{"formula": "orthorhombic YSc2Ag2", "sg": "Cmcm, #63", "xc": "r²SCAN", "interband contribution to ε2 at 0.5 eV": 73, "interband contribution to ε2 at 0.75 eV": 47, "interband contribution to ε2 at 1 eV": 23, "interband contribution to ε2 at 1.25 eV": 15, "interband contribution to ε2 at 1.5 eV": 13, "interband contribution to ε2 at 2 eV": 10}
{"formula": "orthorhombic Mn2(BO3)F", "sg": "Pnma, #62", "xc": "r²SCAN+U", "shear modulus G [GPa]": 41.0, "Young modulus [GPa]": 110, "Poisson ratio": 0.34, "density [g/cm3]": 4.04, "bulk modulus −V(∂P/∂V) [GPa]": 117, "universal elastic anisotropy (AU)": 0.74}
{"formula": "Y6Rh5Zn", "sg": "Immm", "xc": "r²SCAN", "44 component of the elastic stiffness tensor in Voigt notation [GPa]": 36.8, "55 component of the elastic stiffness tensor in Voigt notation [GPa]": 40.4, "66 component of the elastic stiffness tensor in Voigt notation [GPa]": 37.3}
{"formula": "tetragonal Sr2Au4Ga3Al", "sg": "P-4m2, #115", "xc": "r²SCAN", "average atomic basin volume of strontium from Bader analysis [Å3]": 18.8, "average atomic basin volume of gold from Bader analysis [Å3]": 28.6, "average atomic basin volume of gallium from Bader analysis [Å3]": 16.9, "average atomic basin volume of aluminum from Bader analysis [Å3]": 10.5}
{"formula": "Cu2TeS3", "sg": "Cc", "xc": "r²SCAN", "Bader partial charge averaged over Cu sites [e]": 0.56, "Bader partial charge averaged over Te sites [e]": 1.10, "Bader partial charge averaged over S sites [e]": -0.74}
{"formula": "orthorhombic Sc6PdPt5", "sg": "Cmmm, #65", "xc": "r²SCAN", "Sc 3d orbital occupancy per atom": 1.8, "mean energy of the filled scandium 3d states measured from the Fermi level [eV]": -3.00, "Pd 4d orbital occupancy per atom": 9.3, "mean energy of the filled palladium 4d states measured from the Fermi level [eV]": -3.60, "Pt 5d orbital occupancy per atom": 9.0, "mean energy of the filled platinum 5d states measured from the Fermi level [eV]": -3.86}
{"formula": "C12H6F2N2O2", "sg": "P-1", "xc": "r²SCAN+SOC", "spin-orbit-induced spin splitting in the valence band [meV]": 0.00, "spin-splitting coefficient αVB [eV Å]": 0.00, "conduction-band spin splitting [meV]": 0.00, "spin-splitting parameter α of the conduction band [eV Å]": 0.00}
{"formula": "rhombohedral ScMo2Fe9", "sg": "R-3m, #166", "xc": "r²SCAN", "incompressibility [GPa]": 167}